Within r2SCAN+rVV10 on rev-vdW-DF2 geometries, an ordered monolayer of the carboxylic acid C7H6O2 (R-COOH → RCOO* + ½ H2, R = phenyl) on bare Co(0001) (3.17 molecules per nm², 1 per cell) (remark: not checked against measurements; uncertain by about 0.2 μB) is found to have an adsorbate-induced shift in the spin moment of the FM slab of 0.5 μB per molecule.